Simulation summary

| Formula | System | Functional | Remark | Result |
|---|---|---|---|---|
| electron ionization of gaseous AlCl3(CO) with neutral loss of AlCl3 to leave CO⁺ and 2 free electrons | - | ωB97M-V//ωB97X-D3(BJ) | not checked against measurements | thermodynamic threshold (T = 0 K) 14.67 eV |
| near-interface O vacancy in Al2O3/Ge(001) | 0.4 Å into the amorphous Al2O3 from interface 1, the upper (001) face of Ge against Al2O3, total charge 0, reaction: among the atoms of the O vacancy + H2, a step that breaks Ge-H, Ge-H and Al-O and forms Ge-H, Ge-H, Ge-O, O-Al, Al-O and Al-H | r2SCAN+rVV10 | one path at one site in one model; not checked against measurements | reaction energy ΔEr (EFS − EIS) 0.41 eV |